Calculated properties

formula & space group & theory & result \\
\hline
rhombohedral Sn$_2$NiSr & No. 166 & r²SCAN & R at λ = 450 nm 41 %; R at λ = 550 nm 37 %; R at λ = 633 nm 42 %; R at λ = 650 nm 43 % \\
GdAl2 & Fd-3m & r²SCAN & R at λ = 450 nm 55 %; R at λ = 550 nm 56 %; R at λ = 633 nm 59 %; R at λ = 650 nm 60 % \\
Ba4Sn3O10 & Cmce & r²SCAN & shortest Sn–O distance 1.97 angstrom; shortest Ba–O distance 2.52 angstrom \\
tetragonal Zn$_2$CeLaAs$_2$O$_2$ & No. 99 & r²SCAN & site-resolved magnetic moment (Ce) 0.88 Bohr magnetons \\
SrZrN2 & P4/nmm & r²SCAN & m$_e$* 0.37 m0 \\
rhombohedral Sc$_8$CP$_3$S$_4$ & No. 166 & r²SCAN & interband ε$_2$ at 0.5 eV 7.1; interband ε$_2$ at 0.75 eV 3.5; interband ε$_2$ at 1 eV 2.8; interband ε$_2$ at 1.25 eV 2.0; interband ε$_2$ at 1.5 eV 1.8; interband ε$_2$ at 2 eV 5.2 \\
tetragonal ZnNi$_2$Zr$_2$ & No. 127 & r²SCAN & reflectance dip wavelength 460 nm; reflectance at the dip minimum 50 % \\
tetragonal Na$_2$HI & No. 129 & r²SCAN & mean Na Bader volume 10.3 Å³; mean H Bader volume 17.9 Å³; mean I Bader volume 55.7 Å³ \\
orthorhombic Eu$_2$CsF$_8$ & No. 65 & r²SCAN & theoretical insulating-spin bandgap 4.58 eV \\
hexagonal CuHf$_6$Sb$_2$ & No. 189 & r²SCAN & R at λ = 450 nm 49 %; R at λ = 550 nm 49 %; R at λ = 633 nm 50 %; R at λ = 650 nm 51 % \\
monoclinic ThBaI$_6$ & No. 9 & r2SCAN+rVV10 & number of 5p electrons per barium atom in filled states 6.0; occupied Ba 5p band center relative to the valence band maximum -12.48 eV; number of 6d electrons per thorium atom in filled states 2.3; number of 5f electrons per thorium atom in filled states 0.6; occupied Th 5f band center relative to the valence band maximum -0.87 eV; number of 5p electrons per iodine atom in filled states 5.4 \\
tetragonal Ga$_3$InZn$_4$Ca$_2$ & No. 115 & r²SCAN & number of 4s electrons per gallium atom in filled states 1.5; occupied Ga 4s band center relative to the Fermi level -6.38 eV; number of 4p electrons per gallium atom in filled states 3.2; occupied Ga 4p band center relative to the Fermi level -2.51 eV \\
La3Y2Co2 & C2/m & r²SCAN & logarithmic volume derivative of the magnetic moment 1.68; hydrostatic bulk modulus 36.2 GPa \\
orthorhombic In$_3$Pd$_5$Ba$_2$ & No. 72 & r²SCAN & barium electric field gradient (V$_{zz}$) -1.34 ×10²¹ V/m²; Ba-site field-gradient asymmetry parameter 0.38; absolute value of the nuclear quadrupole coupling constant of barium 7.66 MHz; max. NQR freq. (Ba) 3.92 MHz \\
tetragonal CaLa$_2$CBi & No. 123 & r2SCAN+rVV10 & N(E$_F$) including spin-orbit coupling 0.48 per eV per atom \\
trigonal FrSbP$_2$O$_8$ & No. 147 & r²SCAN & convex hull distance ΔE$_{hull}$ 0.0 meV per atom; density 4.58 g/cm^3; ΔH$_f$ (incl. SOC) -2.170 eV/atom \\